formula	symmetry	system	functional	remark	result
Ta2N	P-3m1, trigonal	unsupported nanowire of diameter 1.15 nm with its axis along [2-1-10], made, 24 atoms per unit cell, composition Ta16N8	PBEsol on rescaled r2SCAN geometries	-	electronic density of states at the Fermi energy, N(E_F) 0.650 states/(eV atom)
Ni	Fm-3m, cubic	freestanding 1.2 nm (111) film, thickness of 6 atomic planes	GGA-PBEsol	-	electronic density of states at the Fermi energy, N(E_F) 1.70 states/(eV atom)
Al	Fm-3m, cubic	random substitution of aluminum by platinum, 2.9 for every 100 atomic sites of the perfect crystal	LDA on PBEsol geometries	-	electronic density of states at the Fermi energy, N(E_F) 0.41 states/(eV atom)
Al3Ir	P6_3/mmc, hexagonal	freestanding 1.94 nm (10-10) film, 16-atomic-layer slab with two Al-terminated surfaces	RPBE on rescaled r2SCAN geometries	partly reconstructed from the ideal cut	electronic density of states at the Fermi energy, N(E_F) 0.199 states/(eV atom)
Ta	Im-3m, cubic	random substitution of tantalum by rhodium, 12.0 for every 100 atomic sites of the perfect crystal	r2SCAN on PBEsol geometries	-	electronic density of states at the Fermi energy, N(E_F) 0.85 states/(eV atom)
Pt2Al3	P-3m1, trigonal	freestanding 0.85 nm (01-12) film, thickness of 12 atomic planes	r²SCAN	-	electronic density of states at the Fermi energy, N(E_F) 0.348 states/(eV atom)
W	Im-3m, cubic	random substitution of tungsten by tantalum, 12.0 for every 100 atomic sites of the perfect crystal	LDA on PBEsol geometries	-	electronic density of states at the Fermi energy, N(E_F) 0.37 states/(eV atom)
Rh	Fm-3m, cubic	random substitution of rhodium by palladium, 5.8 for every 100 atomic sites of the perfect crystal	GGA-PBEsol	-	electronic density of states at the Fermi energy, N(E_F) 1.3 states/(eV atom)
TiSi2	Fddd	randomly placed Ta atoms on Ti sites, 11.9 per 100 lattice sites, or 36% of the Ti sites	r2SCAN on PBEsol geometries	-	electronic density of states at the Fermi energy, N(E_F) 0.17 states/(eV atom)
Al3Sc	Pm-3m	randomly placed Cu atoms on Al sites, 12.0 per 100 lattice sites, or 16% of the Al sites	LDA on PBEsol geometries	-	electronic density of states at the Fermi energy, N(E_F) 0.36 states/(eV atom)
Ru2Al3	I4/mmm, tetragonal	chemical (antisite) disorder, S = 0.50, where S = 1 is full order and S = 0 a random alloy, magnetic moments started ferromagnetic	LDA on PBEsol geometries	a cell changed shape, which a film might not allow; relaxed without spin	electronic density of states at the Fermi energy, N(E_F) 0.50 states/(eV atom); excess energy per atom over the defect-free crystal 0.272 eV atom⁻¹
MoP	P-6m2, hexagonal	freestanding 0.65 nm (11-20) film, 4 layers of atoms, upper face decorated with ordered fluorine adatoms at an areal density of 5.6 nm⁻²	PBEsol on rescaled r2SCAN geometries	-	Fermi-level DOS normalized per conductor atom 0.698 states/(eV atom)
Pd2Al3	P-3m1, trigonal	freestanding 1.05 nm (11-20) film, thickness of 5 atomic planes	PBEsol on rescaled r2SCAN geometries	-	electronic density of states at the Fermi energy, N(E_F) 0.333 states/(eV atom)
Al3Hf	I4/mmm, tetragonal	freestanding 1.99 nm (001) film, D0_22, 9-layer slab with Al termination on both sides	PBEsol on rescaled r2SCAN geometries	-	electronic density of states at the Fermi energy, N(E_F) 0.390 states/(eV atom)
NbAs	I4_1md, tetragonal	freestanding 1.13 nm (112) film, 10 atomic layers thick, inequivalent surfaces, Nb-terminated top covered by an ordered hydrogen overlayer at 3.2 atoms nm⁻²	PBEsol + non-self-consistent spin-orbit coupling on rescaled r2SCAN geometries	functionals differ widely on its moments	Fermi-level DOS normalized per conductor atom 0.629 states/(eV atom)
Pt	Fm-3m	free-standing 1.13 nm thick (111) film, 5 atomic layers, with 7.5 F atoms/nm² adsorbed in an ordered layer on the top face	r2SCAN on rescaled PBEsol geometries	-	Fermi-level DOS normalized per conductor atom 2.10 states/(eV atom)
Al2Sc	Fd-3m	free-standing 0.95 nm diameter [110] nanowire, 21 atoms per repeat, as Al14Sc7	r²SCAN	magnetic here, unlike the bulk, perhaps spuriously; another spin state competes	electronic density of states at the Fermi energy, N(E_F) 0.533 states/(eV atom)
TaN	Fm-3m, cubic	freestanding 1.76 nm (100) film, thickness of 8 atomic planes	r²SCAN	-	electronic density of states at the Fermi energy, N(E_F) 0.360 states/(eV atom)
CuAl2	I4/mcm, tetragonal	random substitution of aluminum by antimony, 2.9 defects per 100 lattice sites, i.e. 4% of the Al sublattice	LDA on PBEsol geometries	-	electronic density of states at the Fermi energy, N(E_F) 0.32 states/(eV atom)
Al3Zr	I4/mmm, tetragonal	random substitution of zirconium by chlorine, tetragonal D0_23, overall defect site fraction 5.8/100, or 23% on the zirconium sublattice	GGA-PBEsol	many defects may have changed form on relaxing	electronic density of states at the Fermi energy, N(E_F) 0.29 states/(eV atom)
Re	P6_3/mmc, hexagonal	freestanding 2.9 nm (0001) film, thickness of 13 atomic planes	RPBE on rescaled r2SCAN geometries	a lower magnetic state may have been missed	electronic density of states at the Fermi energy, N(E_F) 0.770 states/(eV atom)
WC	P-6m2, hexagonal	freestanding 1.28 nm (0001) film, 9-atomic-layer slab, W termination on both surfaces, ordered Cl overlayer adsorbed on the upper one at a coverage of 6.8 atoms/nm²	RPBE on rescaled r2SCAN geometries	-	Fermi-level DOS normalized per conductor atom 0.261 states/(eV atom)
Co2Si	Pnma	randomly placed Si vacancies, 12.0 per 100 lattice sites, or 36% of the Si sites, begun with parallel moments	r2SCAN on PBEsol geometries	any ferromagnetism of this host is weak, and may not be real; the lattice partly rebuilt itself on relaxing; a cell changed shape, which a film might not allow; not fully relaxed; this functional tends to overestimate metals' moments	electronic density of states at the Fermi energy, N(E_F) 0.71 states/(eV atom)